{"compound": "OH-terminated amorphous Al2O3 (7.2 OH nm⁻²)", "system": "surface O atom (bonded to 2 H and Al; donating an H bond to O; level with the adsorbate-free surface's top heavy atom) beside reacted HCOOH (split into CHO2 (on Al) and H (on O)), θ = 0.90 nm⁻²", "method": "r2SCAN on r2SCAN+rVV10 geometries", "remark": "one small patch, and a learned potential made the glass; the surface is metastable, as it has a lower form; other products may be lower", "Bader charge of O (ground state) [e]": -1.36, "Bader charge of O (with the core hole, counting its charge) [e]": -0.81}
{"compound": "the reaction Mo(NH2)Br3* → Mo(NH)Br3* + H* on Mo/N-terminated β-Mo2N(001)", "method": "RPBE//rev-vdW-DF2", "activation barrier from the adsorbed reactant [eV]": 1.38}
{"compound": "gaseous TiCl3(NHMe)", "method": "PBE0-D3(BJ)", "shortest Ti-Cl distance (centre to ligand) [Å]": 2.185, "longest Ti-Cl distance (centre to ligand) [Å]": 2.197, "Ti-N distance (centre to ligand) [Å]": 1.829, "intrinsic atomic orbital charge on the central Ti [e]": 1.24, "Bader charge on the central Ti [e]": 2.08}
{"compound": "surface reaction TaI2(ads) + H(ads) → TaI(ads) + HI(ads) on N-terminated ε-TaN(10-11)", "method": "rev-vdW-DF2", "remark": "this method puts whole depositions too far uphill", "reaction energy (each species adsorbed separately) [eV]": 2.38}
{"compound": "ruthenium aluminide (RuAl)", "space_group": "Pm-3m", "system": "Sn atom occupying an Al lattice site (Sn_Al)", "method": "RPBE + defect scattering theory", "remark": "not checked against measurements", "residual resistivity in the dilute limit [μΩ cm per at.%]": 0.246}
{"compound": "bare W(110)", "system": "inhibitor layer of ethanethiol (bound by EtSH → C2H5S* + ½ H2), 1.48 nm² cell", "method": "optB88-vdW//r2SCAN+rVV10", "remark": "r2SCAN+rVV10 missed its lab check on layers' densities and losses; the full layer's count is a toss-up", "saturation coverage (until sites run out or further molecules gain over 2.0 eV less than the first) [molecules per nm²]": 6.1}
{"compound": "gaseous BMe2(OAc)", "system": "name: (acetato)dimethylborane", "method": "ωB97M-V//ωB97X-D3(BJ)", "remark": "the ion is at best metastable", "C 2p share of the extra electron's orbital in the relaxed anion [%]": 47, "O 2p share of the extra electron's orbital in the relaxed anion [%]": 29, "C 2s share of the extra electron's orbital in the relaxed anion [%]": 8, "H 1s share of the extra electron's orbital in the relaxed anion [%]": 7, "share of the extra electron's orbital in the relaxed anion that lies outside the free atoms' occupied shells [%]": 6, "root-mean-square radius of the extra electron's orbital in the relaxed anion [Å]": 1.8}
{"compound": "C at the Σ3 (112)[1-10] symmetric tilt grain boundary in fcc Cu", "system": "one solute atom per 0.63 nm²", "method": "r2SCAN meta-GGA", "remark": "this method missed its lab check", "segregation energy from an interstitial site in bulk Cu (negative if bound) (most stable site) [eV]": -0.57}
{"compound": "gas-phase dissociation GeCl2(OiPr) → GeCl(OiPr) + Cl", "method": "PBE0-D3(BJ)//ωB97X-D3(BJ)", "remark": "not checked against measurements", "bond dissociation energy at 0 K [eV]": 1.96}
{"compound": "a vacancy of Mo in free-standing monolayer MoSi2N4", "method": "r2SCAN+rVV10", "remark": "such values missed their lab check", "transition level above valence band (0/-1) [eV]": 0.96, "transition level below conduction band (0/-1) [eV]": 0.95, "transition level relative to the vacuum level (0/-1) [eV]": -4.52, "transition level above valence band (-1/-2) [eV]": 1.84, "transition level below conduction band (-1/-2) [eV]": 0.06, "transition level relative to the vacuum level (-1/-2) [eV]": -3.63}
{"compound": "one Mo atom on free-standing monolayer 1H-MoSe2 with one Mo vacancy", "method": "RPBE on r2SCAN+rVV10 geometries", "remark": "not checked against measurements; leaving the opening costs more", "barrier to pass through the sheet from its deepest site [eV]": 7.61}
{"compound": "HZO (HfZrO4)", "space_group": "Pc", "system": "Pt atom occupying a Hf lattice site (Pt_Hf), spin-polarized, total moment 0 μB at charge state 0 and 1 μB at charge state -1", "method": "HISS", "mass-weighted displacement ΔQ between the charge states (0/-1) [amu^½ Å]": 4.18, "largest displacement of an atom between the charge states (0/-1) [Å]": 0.51}